Simulation summary

[DFT (PBE)] Sn₂GeSi in C2/m, no. 12, (001) facet, 22.5 Å thick hydrogen-passivated film: valence band maximum below the vacuum level = 4.31 eV
[HSEsol] SnSi₂Ge₃ in I-4m2, no. 119, (100) facet, 6.1 Å thick hydrogen-passivated film: valence band maximum below the vacuum level = 4.95 eV
[HSE06 hybrid DFT] calcium hydride (CaH₂) in Fm-3m, no. 225, (110) facet, t_film = 5.7 Å: valence band maximum below the vacuum level = 3.71 eV
[DFT-LDA] HZO (HfZrO₄) in Pc, no. 7, (010) facet, t_film = 10.5 Å (remark: doubtful: the cells may differ in a second way, such as a distortion that only some of them made, so their differences needn't come from the stated change): valence band maximum below the vacuum level = 7.53 eV
[HSEsol] kawazulite (Bi₂Te₂Se), nanosheet, 2L: valence band maximum below the vacuum level = 5.62 eV
[DFT-LDA] layered hexagonal AlN in P63/mmc, (0001) surface, 12.6 Å film: valence band maximum below the vacuum level = 5.60 eV [experiment: AlN (P63mc): ionisation energy = 9.5 eV (air-exposed epitaxial film, unchanged after sputter and anneal, synchrotron ARUPS)]
[PBEsol+D3(BJ)] periclase (magnesium oxide), (110) facet, t_film = 4.5 Å: valence band maximum below the vacuum level = 4.50 eV [experiment: MgO (Fm-3m): ionisation energy = 9.1 eV (UPS)]
[r²SCAN+rVV10] thorium oxyselenide (ThOSe) in P4/nmm, no. 129, (100) facet, t_film = 4.0 Å: valence band maximum below the vacuum level = 6.33 eV
[DFT (PBE)] rosiaite-type calcium metaantimonate, (11-20) facet, t_film = 7.9 Å: valence band maximum below the vacuum level = 7.02 eV
[PBE+D3(BJ)] LiCuS₂ (lithium copper sulfide) in Pnnm, no. 58, (100) facet, t_film = 11.7 Å: valence band maximum below the vacuum level = 5.85 eV
[DFT-LDA] wurtzite aluminum phosphide in P6₃mc, no. 186, (10-10) facet, t_film = 16.7 Å: valence band maximum below the vacuum level = 5.78 eV
[DFT (PBE)] Y₂PtPdBi₂ intermetallic in R3m, no. 160, (11-20) facet, t_film = 4.7 Å: valence band maximum below the vacuum level = 3.23 eV